First-principles data

Q: What does DD-RSH-CAM give for a Si_Zn center in cubic zinc telluride?
A: The displacement of the Si atom from the lattice site (charge -2) is 1.23 Å.